First-principles data

Task: estimate the r2SCAN+rVV10 result for the SnS-type monolayer SnSiSe<sub>2</sub> with Si and Se in the upper half and Sn and Se in the lower half (initialized with a polar distortion and relaxed) (remark: not checked against measurements; another form is lower than the polar one).
Answer: valence band maximum relative to the vacuum above, at 0.80 of the way from Γ to X -5.469 eV and E<sub>C</sub>(Y) − E<sub>vac</sub>,top -4.411 eV

Q: What does rev-vdW-DF2 with spin-orbit coupling give for CdCl<sub>2</sub> on GaSe (antiparallel heterobilayer, AbbA BaC stacking) (atomic planes listed from the bottom, A/B/C for anions, layers strained to share one in-plane unit cell) (remark: not checked against measurements)?
A: The valence band maximum with respect to the top-side vacuum level, at 0.25 of the Γ→K distance is -5.922 eV, the projected weight of the highest-energy valence band state on layer 1 from the bottom is 96 %, the projected weight of the highest-energy valence band state on layer 2 from the bottom is 4 %, the conduction band minimum at Γ relative to the top vacuum level is -4.372 eV, the fraction of the CBM state localized on layer 1 from the bottom is 53 % and the fraction of the CBM state localized on layer 2 from the bottom is 47 %.

Q: What does rev-vdW-DF2 with spin-orbit coupling give for 1L-PtS<sub>2</sub> on polar 1L-Ga<sub>2</sub>Te<sub>3</sub> (α-In<sub>2</sub>Se<sub>3</sub> type) (commensurate 2×2/√3×√3 heterobilayer, twist angle 30°, strain applied to the polar layer, whose dipole points away from PtS<sub>2</sub> on its 6-fold coordinated face) (remark: not checked against measurements; rough, as the gap is nearly or fully closed)?
A: The E<sub>VBM</sub> referred to the vacuum level above, at Γ after zone folding into the supercell BZ is -5.357 eV, the projected weight of the highest-energy valence band state on layer 1 from the bottom is 100 %, the projected weight of the highest-energy valence band state on layer 2 from the bottom is 0.00 %, the conduction band minimum relative to the vacuum above (at 0.13 of the way from M to K in the supercell's folded zone) is -5.346 eV, the fraction of the CBM state localized on layer 1 from the bottom is 91 % and the fraction of the CBM state localized on layer 2 from the bottom is 9 %.

Q: What does optB86b-vdW give for a parallel bilayer of Sb2Te3 in AbCaB AbCaB stacking (bottom-up stacking notation, uppercase anions) (remark: not checked against measurements)?
A: The vacuum-aligned VBM (upper-side vacuum) is -4.887 eV and the E<sub>CBM</sub> − E<sub>vac</sub> (top side) is -4.408 eV.